DFT results

With r2SCAN+rVV10, we obtain for the (010) surface of BaAlON (Cmce) an ionisation potential from a semi-local functional of 1.53 eV and an electron affinity Eea calculated with a semilocal XC functional of -0.89 eV.